Compound  Symmetry  Case  measured  Method  Result
SnGa2Au2  No. 194  -  -  hybrid DFT (HSE06)  density of states within about 0.4 eV of the Fermi level 0.256 states/eV per atom
In2ZnBa5  -  (010)-oriented film, about 7 Å thick (on the ordered crystal's own axes), with La for the outermost Ba  -  DFT (PBEsol)  mean distance to the nearest neighbour 3.268 Å; height between the outermost atoms 5.354 Å; distance from a replaced site to the nearest atom of the rest of the film 3.056 Å
Ir2RuW3  No. 123  (101) face, 10.7 Å film  -  r2SCAN+SOC  work function 4.61 eV
Fe4Nb2Zr2AsP3  No. 6  -  -  DFT (LDA)  density of states within about 0.4 eV of the Fermi level 0.690 states/eV per atom
Nb4Ba5O15  No. 164  Sc dopant on a Nb site (Sc_Nb) (3-fold site), 1 in 4  undoped Nb4Ba5O15 (layered perovskite, P-3m1): band gap = 3.85 eV  r2SCAN+SOC  calculated widest gap near the Fermi level 1.837 eV; calculated gap between filled and empty levels 0.246 eV
ZnCu2SiS2Te2  No. 42  Cl dopant on a S site (Cl_S), 1 in 8  -  PET-OMat-S (machine-learned potential)  substitution energy 0.26 eV
Cu3MnTe4  No. 215  neutral Mn on the Te site (Mn_Te), 32-atom cell  -  DFT (r2SCAN)  mean outward shift of the defect site's first shell of neighbours -0.540 Å; largest shift of a host atom 0.847 Å
Rh3W  No. 59  (100) face, 10.8 Å film  -  r2SCAN+SOC  density of states within about 0.2 eV of the Fermi level 1.021 states/eV per atom